## In3As2Sb (Immm)
HSE06 results
density of states within about 0.2 eV of the Fermi level: 0.460 states/eV per atom

## Ti2MoNi (P4/mmm, no. 123), fixed Ti2MoPd cell
PBEsol results
calculated band gap: 0.0 eV

## CaPtS3 (P63/mmc, no. 194)
HLE17 results
calculated smallest direct gap: 1.014 eV

## CrRu (Pm-3m, no. 221)
PBEsol results
magnetic moment: 0.9 μB per atom

## W2MoSe6 (P-6m2, no. 187), pressure: 1.5 GPa
GFN1-xTB (tight binding) results
volume: 19 Å³ per atom

## Ga4Fe4C (I4/mmm)
PBEsol results
formation energy: 0.2 eV per atom

## C14H8CuP6O2 (P-1), at 3 GPa
SOGGA11 results
density of states within about 0.4 eV of the Fermi level: 0.098 states/eV per atom

## Ca4CdSn2 (R-3m, no. 166), fixed Ca4ZnSn2 cell
MS1 results
density of states within about 0.2 eV of the Fermi level: 0.174 states/eV per atom